Compound & Case & Method & Remark & Thermodynamic transition level ε(+4/+3) relative to the valence band maximum of amorphous HfO$_2$ [eV] & Thermodynamic transition level ε(+3/+2) relative to the valence band maximum of amorphous HfO$_2$ [eV] \\
\hline
O vacancy with 2 added H atoms near the amorphous HfO$_2$/amorphous SiO$_2$ interface & 2.7 Å into the amorphous HfO2 from interface 1 & HISS & one site in one model; a metastable level in HSE06; the passivant doesn't stay bonded at the defect; the same calculation in HSE06 missed its lab check & 4.52 & 1.80 \\